Q: What does r2SCAN meta-GGA give for an O_3≡Si• defect near the SiO2/Si(001) interface (model 2) (2.6 Å into the amorphous SiO2 from interface 1, total charge 0, reaction: Si• + H2O → Si-OH + H) (remark: one path at one site in one model; not checked against measurements)?
A: The initial-state energy relative to the isolated neutral dangling bond and gas-phase H2O is -0.28 eV, the relative energy of the transition state (zero: separated neutral dangling bond and H2O gas molecule) is 0.71 eV and the final-state energy relative to the isolated neutral dangling bond and gas-phase H2O is -0.68 eV.

Q: What does PBEsol on HSE06 geometries give for a N interstitial (N_i) in hexagonal GaN (charge +2, spin 1/2, about C1 symmetry, nucleus: Ga with 4 N at 1.87 to 2.12 Å, 2.12 Å from the atom with the most spin) (remark: the isotropic part lacks core polarization)?
A: The isotropic hf interaction constant a of ⁶⁹Ga is 2.75 MHz and the b(⁶⁹Ga) (axial hf term, A∥ = a + 2b) is 2.98 MHz.

Task: estimate the r2SCAN-D4//ωB97X-D3(BJ) result for the reaction InF(NH2)(g) + e⁻ → In(NH2)⁺(g) + F⁻(g) + e⁻ (remark: not checked against measurements).
Answer: 0 K thermochemical threshold energy 7.91 eV

Task: estimate the HSE06 on r2SCAN geometries result for an O atom (bonded to 1 In, 2 Ga and 1 Zn; 2.84 Å from the defect) at an O vacancy holding two H (charge +2; as one H on metal and a hydroxyl; the missing O was bonded to 2 In, 1 Ga and 1 Zn; nearest metals Ga at 1.9 Å, Zn at 2.1 Å, In at 2.3 Å, In at 2.5 Å and Zn at 3.3 Å) in amorphous InGaZnO4 cooled from the melt at 3 K/ps (remark: such values missed their lab check; a learned potential made the glass).
Answer: ¹⁷O quadrupole coupling C_Q (eQV_zz/h) -2.37 MHz

Task: estimate the ωB97X-D3(BJ) result for gaseous Ga(SH)⁻ (doublet, anion of: (sulfanyl)gallium).
Answer: r(Ga-S) 2.391 Å

Task: estimate the r2SCAN+rVV10 result for the reaction Zr(NMe2)4 → C8H23N4Zr* + H* (by C-H scission; Zr(NMe2)4 = tetrakis(dimethylamido)zirconium) at a full inhibitor layer of acetic acid (bound by AcOH → C2H3O2* + ½ H2; 7.4 per nm²), less one molecule per cell, on clean W(110) surface (supercell area of 1.48 nm²) (remark: not checked against measurements; an unconfirmed saddle).
Answer: apparent activation energy relative to the separated reactants 1.44 eV, activation energy from the adsorbed state 2.00 eV and increase in TS energy caused by the inhibitor, relative to the uninhibited surface, each at its best site 5.22 eV

Task: estimate the r2SCAN on r2SCAN+rVV10 geometries result for an O atom (bonded to O, and to Co of the surface) of intact adsorbed O2 on clean Co(0001) surface (coverage 1.19 × 10¹⁴ cm⁻²) (remark: at best metastable, as a reacted form is lower).
Answer: ground-state q_Bader(O) -0.46 e, Bader charge on core-ionised O, counting the hole's positive charge -0.38 e, ground-state μ_spin(O) 0.21 μB, O local spin moment in the core-ionized state -0.02 μB and gain in QTAIM electron population of the adsorbate due to the core hole (exaggerates the charge transfer) 0.84

Task: estimate the ωB97X-D3(BJ) result for gaseous GeH3(OtBu)⁺ (doublet, cation of: (tert-butoxy)germane).
Answer: Ge–H distance (center to ligand) 1.525 Å, r(Ge-O) 1.907 Å, smallest H–Ge–H valence angle 115 °, θ_max(H–Ge–H) 117 °, narrowest H–Ge–O angle 99 ° and ∠(H–Ge–O)_max 103 °